{"formula": "Y4Ni2Zn3", "sg": "P2/m", "case": "(10-1) face, no spin", "xc": "DFT-r2SCAN", "surface energy [J/m²]": 1.1}
{"formula": "NaCuS2", "sg": "Cccm", "case": "(110) face", "xc": "DFT-r2SCAN", "remark": "may be polar", "surface energy [J/m²]": 0.2}
{"formula": "Cu2MnSiTe4", "sg": "I-42m", "case": "(112) face", "xc": "DFT-r2SCAN", "remark": "may be polar", "surface energy [J/m²]": 0.4}
{"formula": "MgAl2GeN4", "sg": "Pmn21", "case": "(110) surface", "xc": "DFT-r2SCAN", "surface energy [J/m²]": 2.1}